| compound | case | functional | remark | thermochemical threshold at 0 K [eV] |
|---|---|---|---|---|
| the gas-phase dissociative electron attachment e⁻ + AsHCl2 → AsHCl + Cl⁻ | - | CCSD(T)//ωB97X-D3(BJ) | not checked against measurements | -0.41 |
| the gas-phase ion-pair formation e⁻ + Ni(OH)2 → Ni(OH)⁺ + OH⁻ + e⁻ | - | r2SCAN-D4//ωB97X-D3(BJ) | not checked against measurements | 10.92 |
| gas-phase ion-pair formation e⁻ + Si(O)HMe → Si(O)Me⁺ + H⁻ + e⁻ | - | r2SCAN-D4//ωB97X-D3(BJ) | not checked against measurements | 10.99 |
| reaction MoClI(g) + e⁻ → MoI(g) + Cl⁻(g) | - | PBE0-D3(BJ)//ωB97X-D3(BJ) | not checked against measurements | 0.29 |
| gas-phase dissociative ionization e⁻ + GaF3(py) → GaF2(py) + F⁺ + 2 e⁻ | py: pyridine | PBE0-D3(BJ)//ωB97X-D3(BJ) | not checked against measurements | 22.92 |
| gas-phase dissociative ionization e⁻ + tBuNHNH2 → tBu⁺ + N2H3 + 2 e⁻ | parent molecule: tert-butylhydrazine | PBE0-D3(BJ)//ωB97X-D3(BJ) | - | 9.23 |
| the gas-phase dissociative ionization e⁻ + PGMEA → CH3OCH2CHCH3 + OAc⁺ (rearranged) + 2 e⁻ | parent molecule: 1-methoxy-2-propyl acetate | r2SCAN-D4//ωB97X-D3(BJ) | - | 11.29 |
| the gas-phase dissociative electron attachment e⁻ + PMe2(SMe) → PMe2⁻ + SMe | - | r2SCAN-D4//ωB97X-D3(BJ) | not checked against measurements | 2.25 |